PdNiK<sub>2</sub>F<sub>6</sub> (No. 123) by hybrid DFT (HSE06) => calculated smallest valence-to-conduction band separation at the same k-point 3.69 eV, mass per unit volume 4.08 g/cm^3
Ti<sub>3</sub>Mg<sub>2</sub>Ba<sub>2</sub>O<sub>10</sub> (No. 123) by DFT (PBE) => mean atomic volume 11.8 Å3/atom